First-principles data

formula, case, functional, remark, C 1s core-level shift with respect to C bound to 3 H and Si in gaseous bis(dimethylamino)dimethylsilane [eV], ΔBE_initial(C 1s) vs. C bonded to 3 H and Si in SiMe2(NMe2)2(g) [eV], "C 1s ΔE_B, final-state part (ref. C bonded to 3 H and 1 Si in SiMe2(NMe2)2 gas) [eV]"
(101) face of alpha-cristobalite SiO2 carrying 4.9 hydroxyls per square nanometre as single silanols, "C atom (in C2H9N2Si; bonded to 3 H and Si; one of 2 alike) of the adsorbed product of the step O-SiMe2(NMe2)* + N2H4 → O-SiMe2(NHNH2)* + HNMe2 (earlier: SiMe2(NMe2)2 binds at O-H and loses NMe2 as HNMe2), at a coverage of 0.61/nm²", r2SCAN ΔSCF on r2SCAN+rVV10 geometries, not checked against measurements; the product may have lower forms, 0.49, 0.84, -0.35